{"compound": "Ti4H7F", "space_group": "P-43m", "method": "SevenNet-0 (machine-learned potential)", "cell volume per atom [Å3/atom]": 7.4}
{"compound": "PtS", "space_group": "P42/m", "method": "MGGAC", "theoretical widest gap in the density of states around EF [eV]": 0.793, "theoretical energy of the lowest unoccupied state relative to the highest occupied state [eV]": 0.793, "measured": "PtS (P42/mmc): band gap = 0.64 eV (thermal gap)"}
{"compound": "MnPtSe4", "space_group": "P2/m", "method": "LDA", "theoretical E_gap [eV]": 0.00}
{"compound": "YAuIn", "space_group": "P31m", "system": "neutral Au-on-Y antisite, 27-atom cell", "method": "r2SCAN", "electronic density of states near the Fermi level (within about 0.4 eV) [states/eV per atom]": 0.434}
{"compound": "ordered ZrSe1.5Te0.5", "space_group": "Cc", "system": "two-dimensional structure, 1 monolayer", "method": "HISS+SOC", "electron affinity χ [eV]": 4.92}
{"compound": "CrCoAl5", "space_group": "P4/mmm", "system": "neutral v_Al defect (11-fold site), 28-site supercell", "method": "PBEsol", "average outward displacement of the defect's nearest neighbors [Å]": -0.053, "greatest distance moved by any host atom [Å]": 0.299}
{"compound": "pilsenite (Bi4Te3)", "space_group": "R-3m", "system": "Sr substituting for Bi (6-fold site), 1 in 16", "method": "r2SCAN", "ΔE_sub [eV]": -3.15}
{"compound": "scandium orthophosphate", "space_group": "Cmcm", "method": "r2SCAN", "ΔHf [eV per atom]": -3.15}